- Be2PbZnTe4 (P3m1): MGGAC calculated smallest direct gap 1.334 eV
- BaSr2S3 (#71): hybrid DFT (HSE06) calculated band gap 3.30 eV
- MgCdSnS3 (Cm): PET-OMat-S (machine-learned potential) volume 21.3 Å³ per atom
- TiCr5 (#12), ε_biax = -1.6% in the (010) plane: MACE-MPA-0 (machine-learned potential) volume 12.2 Å³ per atom